DFT results

compound	symmetry	system	method	remark	result
triclinic Na2TlBiIBr5	P1, #1	-	r²SCAN	-	cell volume per atom 35.4 Å³/atom
MgScRu	P-62m	-	r²SCAN	-	formation energy per atom -0.23 eV/atom
rhombohedral NaGdSe2	R-3m, #166	biaxially strained by -0.8% in the (0001) plane	PBEsol0	-	net spin moment 1.75 μB/atom
β-copper mercury iodide	I-42m, #121	+1.5% [001] uniaxial strain	GFN1-xTB (tight binding)	-	minimum optical phonon frequency ω_min at the Γ point (imaginary modes negative) 54.50 cm⁻¹
Ag2HgGeS2TeSe	P1	on the lattice of Ag2HgSnS2TeSe	GGA-PBEsol	-	calculated band gap Eg 0.00 eV
rhombohedral Ba3Sc4O9	R-3, #148	-	AM05	doubtful: it includes the strain energy of another functional's geometry	formation energy per atom -3.38 eV/atom
tetragonal CdSnZn2Te4	I-4, #82	-1.5% [001] uniaxial strain	PET-OMat-S (machine-learned potential)	-	cell volume per atom 35.0 Å³/atom
tetragonal VCo3Al2	P4/mmm, #123	-2.4% [001] uniaxial strain	PET-OMat-S (machine-learned potential)	-	cell volume per atom 11.8 Å³/atom